First-principles data

We ran HSE06 ΔSCF on r2SCAN+rVV10 geometries on a Si atom (in a molecule with no bond to the surface; bonded to O and 3 C) of intact adsorbed SiMe3(OEt) on amorphous SiO2 surface at a coverage of 4.1 OH per nm² (adsorbed at an areal density of 0.69/nm²) (remark: its lab check passed, but had no case like this; one small patch, and a learned potential made the glass; the surface is metastable, as it has a lower form) and found that its Si 2p3/2 XPS binding energy referred to the vacuum level of the surface before adsorption and calibrated to a single measured peak is 106.13 eV and its Si 2p3/2 binding energy shift relative to the substrate peak is -2.79 eV.

When a surface Si atom (bonded to 3 Si, and to Co of the adsorbate; 0.2 Å below the adsorbate-free surface's top heavy atom) beside intact adsorbed CoCp(CO)2 on bare Si(100), with buckled dimers (p(2×2)) (coverage 0.85 per nm²) is calculated with HSE06 ΔSCF on r2SCAN+rVV10 geometries (remark: its lab check passed, but had no case like this; partly dissociated, with a bond stretched by over 18%), the Si 2p3/2 XPS binding energy referred to the vacuum level of the surface before adsorption and calibrated to a single measured peak is 103.96 eV and the Si 2p3/2 binding energy shift relative to the substrate peak is -0.34 eV.